Calculated properties

## In2AsPS6 in #59
HSE06 results
energy relative to the Imm2 ordering: -0.397 meV atom⁻¹

## Mg2HgCd2S4Se in #5, C2 configuration, 50% heteroatomic pairs
PBEsol results
energy relative to the Imm2 ordering: 4.268 meV atom⁻¹

## Rb2PdSSe in Cm
PBEsol results
energy relative to the Imm2 ordering: -0.119 meV atom⁻¹

## titanium platinum nickel silicide (Ti3Pt2NiSi3) in #9
SCAN+rVV10 results
remark: doubtful: it includes the strain energy of another functional's geometry
energy relative to the Imm2 ordering: 0.152 meV atom⁻¹

## W3MoN4 in Pmm2
PET-OMAD-S (machine-learned potential) results
energy relative to the Imm2 ordering: 0.459 meV atom⁻¹

## CsBH2F2 in P-4m2, Pmm2 order with 67% unlike pairs
rSCAN results
remark: doubtful: it includes the strain energy of another functional's geometry
energy relative to the Imm2 ordering: 4.235 meV atom⁻¹

## Ge2SnSSe2 in #5, C2 configuration, 50% heteroatomic pairs
PBEsol results
remark: doubtful: it relaxed to a cell whose proportions differ from the given one's by over 8%
energy relative to the Imm2 ordering: -2.249 meV atom⁻¹

## intermetallic Ag3Pd5 in #12, C2/m configuration, 54% heteroatomic pairs
r2SCAN+D3(BJ) results
remark: doubtful: it includes the strain energy of another functional's geometry
energy relative to the Imm2 ordering: -0.890 meV atom⁻¹

## Ba5Sr3Ca2Zn2 in I4mm, I4mm order with 29% unlike pairs
rev-vdW-DF2 results
remark: doubtful: it includes the strain energy of another functional's geometry
energy relative to the Imm2 ordering: 10.42 meV atom⁻¹

## Cd3S2Te in #8, P1-ordered
B1WC results
remark: doubtful: it includes the strain energy of another functional's geometry
energy relative to the Imm2 ordering: 11.22 meV atom⁻¹

## intermetallic CaMg5ZnCu in #12
HSE06 results
remark: doubtful: it includes the strain energy of another functional's geometry
energy relative to the Imm2 ordering: 1.153 meV atom⁻¹

## magnesium cadmium mercury sulfide (MgCdHgS3) in #21
HSE06 results
energy relative to the Imm2 ordering: 0.215 meV atom⁻¹

## BiMg2KRbSb in #39
PBEsol results
energy relative to the Imm2 ordering: -0.189 meV atom⁻¹

## Na3BrI2 in #8, P1-ordered
PBEsol results
energy relative to the Imm2 ordering: 1.675 meV atom⁻¹

## strontium magnesium titanium oxide (SrMg2Ti2O7) in #1
AM05 results
remark: doubtful: it includes the strain energy of another functional's geometry
energy relative to the Imm2 ordering: 30.89 meV atom⁻¹

## Pb2SnSTe2 in #12, Immm-ordered
MS1 results
remark: doubtful: it includes the strain energy of another functional's geometry
energy relative to the Imm2 ordering: 9.155 meV atom⁻¹